First-principles data

Calculations on MgCo4P8O28 (#1) with r²SCAN+U yield an absolute difference between majority- and minority-spin VBM energies of 0.10 eV and a conduction band edge splitting ΔEc between spin channels of 1.15 eV.

With r²SCAN+rVV10, we obtain for CeHIBr (#164) an absolute difference between majority- and minority-spin VBM energies of 1.66 eV and a conduction band edge splitting ΔEc between spin channels of 0.78 eV.